2×1-reconstructed Si0.5Ge0.5(100) surface, one F per dimer atom, etch step (*Si)2(*SiF)GeF + HF(g) → (*Si)(*SiF)GeF2 + *SiH (HF breaking the Ge-Si back bond), bonded neighbors of one Ge in the initial state: F (1.74 Å), Si (2.40 Å), Si (2.41 Å), Si (2.46 Å), lateral cell area 1.22 nm² by r²SCAN+rVV10 (remark: one random arrangement of the alloy) => bond distance of the new Ge–F bond in the final state 1.73 Å, bond distance of the new Si–H bond in the final state 1.49 Å
amorphous multicomponent oxide with In, Ga and Zn cations in a mole ratio of 1:1:4, In atom (neighbours O at 2.10, 2.14, 2.15, 2.16 and 2.36 Å; nearest metal In at 3.23 Å; 3.93 Å from the defect) at an O vacancy holding one H (charge 0; as H on metal; the missing O was bonded to 2 In and 2 Zn; nearest metals In at 1.9 Å, In at 2.2 Å, Zn at 2.3 Å, Zn at 2.5 Å and In at 3.5 Å) by HSE06 on r²SCAN geometries (remark: a learned potential made the glass; it may ionize in a larger cell; this form is never the stable one in HSE06) => N_s↑ − N_s↓ in the atom's PAW sphere 0.002 electrons, spin-up minus spin-down p occupancy of the atom's PAW sphere 0.001 electrons, d-orbital spin population in the atom's PAW sphere 0.000 electrons
gaseous Ru(allyl)⁺, triplet, cation of: (allyl)ruthenium by ωB97X-D3(BJ) => minimum Ru–C distance between central atom and ligand 2.097 Å, maximum Ru–C distance (central atom to ligand) 2.124 Å
Al occupying a Ni site at the coincidence-site-lattice Σ5 (310)[001] symmetric tilt boundary in fluorite NiSi2, substitutional at a Ni site 0.2 Å from the GB plane, one solute per 0.92 nm² by r²SCAN (remark: not checked against measurements) => E_seg relative to a substitutional site in bulk NiSi2 (negative if bound) -2.14 eV